cubic Fe (iron) [Im-3m], under (001)[100] shear, all other stress components relaxed / PBEsol / separation of the neighboring iron atoms pulled apart most when sheared to 17.5% strain: 2.583 Å / separation of the neighboring iron atoms pulled apart most when sheared to 18.4% strain: 2.593 Å / separation of the neighboring iron atoms pulled apart most when sheared to 18.8% strain: 2.598 Å / separation of the neighboring iron atoms pulled apart most when sheared to 19.2% strain: 2.603 Å